Compound & Space group & System & Functional & Remark & Result \\
\hline
Ru & P6$_3$/mmc, No. 194 & randomly distributed substitutional Re on Ru sites, defect-to-lattice-site ratio 6.2:100, frozen ions, orientationally averaged & LDA + Kubo-Greenwood on PBEsol geometries & - & electrical resistivity in the T → 0 limit 3.5 uOhm cm; ratio of residual resistivity ρ$_0$ to defect content 0.56 μΩ cm per % of sites \\
LuSi & Cmcm & randomly placed Si atoms on Lu sites, 6.2 per 100 lattice sites, or 12% of the Lu sites, atoms at rest, averaged over directions & LDA + Kubo-Greenwood on PBEsol geometries & many defects may have changed form on relaxing & electrical resistivity in the T → 0 limit 119 uOhm cm; ratio of residual resistivity ρ$_0$ to defect content 19 μΩ cm per % of sites \\
Al & Fm-3m & randomly placed W atoms on Al sites, 12.0 per 100 lattice sites, atoms at rest, averaged over directions & PBEsol + Kubo-Greenwood & - & electrical resistivity in the T → 0 limit 87.2 uOhm cm; ratio of residual resistivity ρ$_0$ to defect content 7.3 μΩ cm per % of sites \\
CuAl$_2$ & I4/mcm, No. 140 & randomly distributed substitutional Cl on Al sites, concentration 18% on the aluminum sublattice, 11.9 per 100 sites overall, frozen ions, orientationally averaged & PBEsol + Kubo-Greenwood & the lattice partly rebuilt itself on relaxing; a cell changed shape, which a film might not allow & electrical resistivity in the T → 0 limit 114 uOhm cm; ratio of residual resistivity ρ$_0$ to defect content 9.6 μΩ cm per % of sites \\
NiSi & Pnma, No. 62 & randomly distributed substitutional Cu on Ni sites, concentration 12% on the nickel sublattice, 6.2 per 100 sites overall, frozen ions, orientationally averaged & LDA + Kubo-Greenwood on PBEsol geometries & the extrapolation to zero broadening is over 20% unsure & electrical resistivity in the T → 0 limit 8.7 uOhm cm; ratio of residual resistivity ρ$_0$ to defect content 1.4 μΩ cm per % of sites \\
Ti3Al & P63/mmc & randomly placed Al vacancies, 6.2 per 100 lattice sites, or 25% of the Al sites, atoms at rest, averaged over directions & r²SCAN + Kubo-Greenwood on PBEsol geometries & over 15% unsure, as the sampled cells differ; unreliable and perhaps mostly an artifact, as the method gives even the perfect crystal a sizable resistivity; the host has few or slow carriers, so it may be off severalfold; the lattice partly rebuilt itself on relaxing; a cell changed shape, which a film might not allow; not fully relaxed & electrical resistivity in the T → 0 limit 165 uOhm cm; ratio of residual resistivity ρ$_0$ to defect content 26 μΩ cm per % of sites \\
ScAl & Pm$\bar{3}$m, No. 221 & atomic site-swapping disorder, LRO parameter S = 0.75 (S = 1 ordered, S = 0 random), ferromagnetic starting moments, static lattice, direction-averaged, two-current model with spin channels in parallel & LDA + Kubo-Greenwood on PBEsol geometries & not checked against measurements; spin mixing could raise it; relaxed without spin & electrical resistivity in the T → 0 limit 156 uOhm cm \\
W & Im$\bar{3}$m, No. 229 & randomly distributed substitutional Ni on W sites, defect-to-lattice-site ratio 3.0:100, frozen ions, orientationally averaged & LDA + Kubo-Greenwood on PBEsol geometries & - & electrical resistivity in the T → 0 limit 20.5 uOhm cm; ratio of residual resistivity ρ$_0$ to defect content 6.8 μΩ cm per % of sites \\
Rh & Fm$\bar{3}$m, No. 225 & randomly distributed substitutional Pd on Rh sites, defect-to-lattice-site ratio 5.8:100, frozen ions, orientationally averaged & LDA + Kubo-Greenwood on PBEsol geometries & - & electrical resistivity in the T → 0 limit 3.8 uOhm cm; ratio of residual resistivity ρ$_0$ to defect content 0.66 μΩ cm per % of sites \\
Ir & Fm$\bar{3}$m, No. 225 & randomly distributed substitutional Ru on Ir sites, defect-to-lattice-site ratio 25.0:100, frozen ions, orientationally averaged & PBEsol + Kubo-Greenwood & spin-orbit coupling, which is left out, would probably raise it & electrical resistivity in the T → 0 limit 2.7 uOhm cm; ratio of residual resistivity ρ$_0$ to defect content 0.11 μΩ cm per % of sites \\
Al$_3$Sc & Pm$\bar{3}$m, No. 221 & randomly distributed substitutional Re on Al sites, concentration 4% on the aluminum sublattice, 2.9 per 100 sites overall, frozen ions, orientationally averaged & PBEsol + Kubo-Greenwood & - & electrical resistivity in the T → 0 limit 71.8 uOhm cm; ratio of residual resistivity ρ$_0$ to defect content 25 μΩ cm per % of sites \\
MoSi$_2$ & I4/mmm, No. 139 & atomic site-swapping disorder, LRO parameter S = 0.50 (S = 1 ordered, S = 0 random), ferromagnetic starting moments, static lattice, direction-averaged, two-current model with spin channels in parallel & LDA + Kubo-Greenwood on PBEsol geometries & not checked against measurements; the true value may be far higher, owing to localization; the host has few or slow carriers, so it may be off severalfold; run without spin, though such a defect may be magnetic; the lattice partly rebuilt itself on relaxing; a cell changed shape, which a film might not allow; relaxed without spin & electrical resistivity in the T → 0 limit 281 uOhm cm \\